compound	case	method	remark	most stable defect charge state at the valence-band edge of 4H-SiC [e]	q at E<sub>F</sub> = E<sub>CBM</sub> (4H-SiC) [e]
interstitial H near the interface of SiO2 on the polar faces of 4H-SiC	2.0 Å into the amorphous SiO2 from interface 2, the C face, (000-1), of 4H-SiC against SiO2, bonded to 1 O at charge +1, bonded to 1 C at charge -1	HSE	one site in one model; shallow levels aren't counted; its depth differs with its charge	1	-1
V_O near the Al<sub>2</sub>O<sub>3</sub>/4H-SiC(0001) interface	5.4 Å into amorphous Al<sub>2</sub>O<sub>3</sub> from interface 1 (Si face, (0001), of 4H-SiC), site bonded to 3 Al	HSE	one site in one model; shallow levels aren't counted; includes a wider rearrangement of the stack; a lower structure may be missing	2	0.00